Computed values

Within HSE06, Ho2S3 in R-3c (remark: 4f levels left out) is found to have a computed minimum vertical gap between the valence and conduction bands of 3.71 eV and a computed fundamental gap including spin–orbit effects of 3.37 eV. Experimentally, Ho2S3 (monoclinic, P21/m) has a band gap of 2.58 eV. brownmillerite Sr2In2O5 in Ima2 was studied in r2SCAN, under hydrostatic pressure, where its bulk modulus under hydrostatic pressure equals 110 GPa. OV in Pmmn was studied in r2SCAN, where its lowest optic-mode frequency ω_opt,min equals 190 1/cm. Within r2SCAN+U, harmonic, GaO9V3 in C2/c is found to have a lowest ω_opt(Γ) (r2SCAN+U, < 0 if imaginary) of 39 1/cm, an ω_max(Γ) (r2SCAN+U, no LO-TO splitting) of 1043 1/cm, a wavenumber of the softest cell-doubling mode from r²SCAN+U (negative when imaginary) of 22 1/cm and an upper limit of the r²SCAN+U phonon spectrum of 1054 1/cm. BaBi2Ga in I4/mmm was studied in r2SCAN, where its B0 equals 29 GPa. GaLa3O6 in Cmc2_1 was studied in r2SCAN+rVV10, where its B0 equals 129 GPa. A (310) slab of A15 SiV3 in Pm-3n was studied in PBEsol, where its surface energy equals 2.83 J m⁻². Within AMSET without the carriers' screening of phonons (r2SCAN's bands fitted to HSE06's, with spin-orbit coupling), BBa3BiO3 in P6_3/mmc is found to have an AMSET-calculated hole mobility μh at 900 K of 2 cm²/Vs, a maximum p-type power factor at 900 K from AMSET of 3.3 μW/(cm K²), a Seebeck coefficient calculated with AMSET at 900 K and a hole concentration of 10¹⁹ cm⁻³ of 518 μV/K, a ZT_max (p-type, T = 900 K, κph assumed) of 0.28, an AMSET-calculated p-type mobility at 900 K along the axis with the second-highest mobility of 0.0 cm²/Vs and a polar optical phonon scattering rate of holes in the pure crystal at 900 K of 800.8 per ps.